Simulation summary

| Compound | Case | Theory | Remark | Result |
|---|---|---|---|---|
| β-Si3N4(0001) with 6.0 NH2 and 6.0 NH per nm² | B atom (in BCl2; bonded to 2 Cl, and to N of the surface) of the adsorbed product of the step N-H* + BCl3 → N-BCl2* + HCl, coverage 0.67 per nm² | HSE06 ΔSCF on r2SCAN+rVV10 geometries | its lab check passed, but had no case like this; the product may have lower forms; less sure, as electrons probably drifted into a level that the hole pulls down | boron 1s ionisation energy referred to the adsorbate-free surface's vacuum level after calibration against a single measured line 196.20 eV |
| Cu2O(100) surface bearing 5.6 bridging OH groups per nm², representing the native oxide of copper | reaction O-H* + MoOF4 → O-MoOF3* + HF, A = 1.43 nm² per cell | r2SCAN+rVV10 | - | Bader partial charge on the reacting O atom in the transition-state structure -1.20 e; Bader partial charge on the reacting H atom in the transition-state structure 0.71 e; Bader partial charge on the reacting Mo atom in the transition-state structure 2.61 e; Bader partial charge on the reacting F atom in the transition-state structure -0.77 e |
| gaseous Mg(NMe2)2 | name: bis(dimethylamido)magnesium | ωB97X-D3(BJ) | - | Hirshfeld atomic charge of Mg 0.71 e; Hirshfeld group charge per coordinated dimethylamide -0.35 e |
| carbon-doped oxide (SiCOH) with one CH3 per Si (amorphous Si22C22O33H66 model) | reaction Si-CH3 + HCl → Si-Cl + CH4 of one molecule with one Si-CH3 bond, one site picked for a low-lying TS, d(Si–C) = 1.85 Å, attacked Si bound to 2 O + 2 C, leaving C to 3 H + 1 Si, ∠Si–C–X = 111°, 111°, 113° | PBE0-D3(BJ) on r2SCAN+rVV10 geometries | the same calculation in r2SCAN+rVV10 missed its lab check on reaction energies; the glass is a bond-switching model | overall reaction energy from the separated molecule and glass to the reacted glass and gaseous by-product (negative if exothermic) -1.11 eV |
| InGaZnO4 (amorphous) | Zn atom (neighbours O at 1.89, 1.93, 2.02 and 2.20 Å; H at 1.75 Å; nearest metal Ga at 2.96 Å; 1.75 Å from the defect) at interstitial H (charge 0; as H on metal; nearest metals Zn at 1.8 Å, Zn at 2.3 Å, In at 3.2 Å, Ga at 3.2 Å and In at 3.3 Å) | DFT (r2SCAN) | a learned potential made the glass; the structure isn't a minimum in HSE06; this form is never the stable one in HSE06 | s contribution to the local spin moment in the PAW sphere -0.014 electrons; p-projected spin density integrated over the atomic PAW sphere 0.017 electrons; on-site d spin population (PAW sphere) 0.088 electrons |
| Hf interstitial (Hf_i) near the interface, m-HfO2(001) on a-SiO2 | 1.1 Å inside a-SiO2 from interface 2, O coordination number 5 (q = +4) and 6 (q = -2) | HISS | one site in one model; includes a wider rearrangement of the stack; the defect moves or rebonds away from this site; the same calculation in HSE06 missed its lab check | effective correlation energy U_eff at charge state +2 2.21 eV; effective correlation energy U_eff at charge state +1 -0.95 eV; effective correlation energy U_eff at charge state 0 2.15 eV; effective correlation energy U_eff at charge state -1 -0.24 eV |
| O-transfer step from adsorbed MoO3 to the Mo(321) surface, MoO3* → MoO2* + O* | - | optB88-vdW//rev-vdW-DF2 | this method puts whole depositions too far uphill | ΔE_rxn (species adsorbed separately) -0.85 eV |
| bare (110) face of tungsten | reaction Hf(NMe2)4 → C8H23HfN4* + H* (by C-H scission; Hf(NMe2)4 = tetrakis(dimethylamido)hafnium) at a full inhibitor layer of butanal (bound by butanal → C4H7O* + ½ H2; 4.0 per nm²), A = 1.48 nm² per cell | r2SCAN+rVV10 | not checked against measurements; an unconfirmed saddle | transition-state energy referenced to the reactants at infinite separation 0.70 eV; transition-state energy relative to the adsorbed state 1.41 eV; change in transition-state energy on inhibition, inhibited minus uninhibited, most favourable site on each surface 4.31 eV |
| formation of the Co(CO)2⁺/SiH3⁻ ion pair in electron collisions with free Co(SiH3)(CO)2 molecules | - | CCSD(T)//ωB97X-D3(BJ) | not checked against measurements; a ground state's spin is unsure | 0 K thermochemical limit for the reaction 7.48 eV |
| aqueous oxidation of the Si-H bond of Si(OSiH3)2(SiH3)-H (a cluster model of silicon's native oxide) by peracetic acid | stepwise oxidation mechanism, 3 additional explicit waters, etchant concentration 1 mol/L | ωB97M-V/SMD//B3LYP-D4 | this method missed its lab check | ΔE_el(separated reactants → reactant complex) -36.4 kJ/mol; electronic energy of TS1 (Si–O bond formation and 2 H transfers) relative to the separated reactants 5.4 kJ/mol; ΔE_elec of the intermediate (adduct) vs. separated reactants -0.8 kJ/mol; electronic energy of the second transition state relative to the separated reactants (H-O forms, Si-H breaks, O-O breaks and H transfer) 30.0 kJ/mol; electronic energy of the post-reaction complex with respect to the separated reactants -511.3 kJ/mol |
| amorphous indium-gallium oxide (1:5 In:Ga) | O atom (bonded to 1 In and 2 Ga; 2.97 Å from the defect) at interstitial H (charge +1; as a hydroxyl; nearest metals Ga at 2.4 Å, Ga at 2.5 Å, In at 2.7 Å, Ga at 2.8 Å and Ga at 3.0 Å) | HSE06 on r2SCAN geometries | such values missed their lab check; a learned potential made the glass | C_Q (e²qQ/h) of ¹⁷O 5.80 MHz |
| the reaction Ir(CH2CHCHCH2)* + O* → Ir* + CH2CHCHCH2O* on Ir(211) | - | harmonic transition-state theory on RPBE//rev-vdW-DF2 | the saddle is only one stage's, and another may be higher; a much lower path may exist; DFT didn't follow the whole path | common logarithm of the rate constant of the forward reaction in s⁻¹ per site, at 200 °C and unit coverages -20.3; common logarithm of the rate constant of the forward reaction in s⁻¹ per site, at 300 °C and unit coverages -14.6; common logarithm of the rate constant of the forward reaction in s⁻¹ per site, at 400 °C and unit coverages -10.6; log10 of the backward rate constant in site⁻¹ s⁻¹ at 300 °C and unit coverages -7.2 |